First-principles data

Task: estimate the LDA+SOC result for a (0001) surface slab of Sb (about 7 Å thick, with Sn for the outermost Sb).
Answer: WF 4.53 eV

Task: estimate the r2SCAN result for rock-salt GeC (space group Fm-3m).
Answer: near-Fermi-level density of states (DOS, window half-width ≈ 0.4 eV) 0.326 states/eV per atom

Q: What does PBE+D3 give for Bi3SbTe6 (space group Pm) (remark: doubtful: the gap is so narrow that the bands may be crossed or inverted)?
A: The calculated min. direct gap is 0.143 eV.

Q: What does PBEsol give for InGa2Al2As5 (space group R3m) (remark: without LO-TO splitting)?
A: The highest phonon wavenumber at q = 0 (without LO–TO splitting) is 366 cm^-1.

Task: estimate the PBE result for a Pb atom occupying an In lattice site in InAlGa2O6 (space group R3) (1 in 4).
Answer: unit-cell edge length a 5.158 Å, c-axis length 13.86 Å, average of the 6 shortest interatomic distances from the doping site 2.331 Å and relative variation of the volume per atom 1.635 %

Q: What does PW91+SOC give for a (11-20)-oriented GePbCSn surface (space group R3m) (4.1 Å film)?
A: The electron affinity (EA) is 4.02 eV.

Q: What does PBEsol give for Hf2ZrSnO8 (space group Pmmm)?
A: The unit-cell edge length a is 3.207 Å, the b is 6.803 Å and the c-axis length is 6.835 Å.

Task: estimate the PBEsol result for a sheet of MoSTe (under +1% of biaxial strain in its plane) (remark: doubtful).
Answer: IP 4.44 eV

Q: What does PBEsol give for a (11-20)-oriented Sn3C2Ge surface (space group P3m1) (3.8 Å film) (remark: doubtful: it includes the strain energy of another functional's geometry)?
A: The surface energy γ is 0.77 J m⁻².

Q: What does PBEsol give for a Cl atom occupying an O lattice site (site 2 of 4) in Ca2GeO4 (space group P21/c) (1 in 16)?
A: The calculated widest DOS gap near the Fermi level EF is 1.867 eV and the calculated electronic gap between occupied and empty levels is 0.368 eV.

Task: estimate the rev-vdW-DF2 result for a neutral In-on-Tl antisite defect in TlInS2-II (28-atom cell, from the pure elements) (remark: doubtful: it includes the strain energy of another functional's geometry).
Answer: ΔEf 0.24 eV

Q: What does PBEsol give for a Te atom occupying a Sb lattice site in Al4P2AsSb (space group R3m) (1 in 4) (remark: doubtful: it includes the strain energy of another functional's geometry)?
A: The substitutional energy is -0.03 eV.